DFT results

Calculations on V_In–H complex near the a-HfO$_2$/a-In$_3$GaZn$_2$O$_8$ interface (in the amorphous In$_3$GaZn$_2$O$_8$, 3.2 Å away from interface 1) with HISS (remark: one site in one model; a metastable level in HSE06; the glass itself may hold the carrier; the same calculation in HSE06 missed its lab check) yield a Fermi level above the amorphous In$_3$GaZn$_2$O$_8$ VBM at which charge states 0 and -1 have equal formation energy of 2.29 eV.